The reaction [C3H3N2]* + Ru(tmm)(CO)3 → [C3H3N2]Ru(tmm)(CO)2* + CO (Ru(tmm)(CO)3 = tricarbonyl(trimethylenemethane)ruthenium) at a full inhibitor layer of imidazole (bound by imidazole → C3H3N2* + ½ H2; 4.4 per nm²) on bare Ru(0001) (1.57 nm² cell) was studied in r²SCAN+rVV10 (remark: a spectator ligand has slipped on or left its metal; an unconfirmed saddle), where its reacting Ru-N distance at the transition state equals 2.19 Å and its reacting Ru-C distance at the transition state equals 2.59 Å.